Calculated properties

ωB97M-V//ωB97X-D3(BJ) predicts that the gas-phase dissociative ionization e⁻ + Ru(EtCp)Et → Ru(EtCp)⁺ + C2H5 + 2 e⁻ (remark: not checked against measurements) has a thermochemical threshold at 0 K of 8.65 eV.
ωB97M-V//ωB97X-D3(BJ) predicts that the capture of a free electron by vapor-phase ZrCl3(NSi2H6) with dissociation to ZrCl3⁻ + NSi2H6 (remark: not checked against measurements; a ground state's spin is unsure) has a thermochemical threshold at 0 K of 3.17 eV.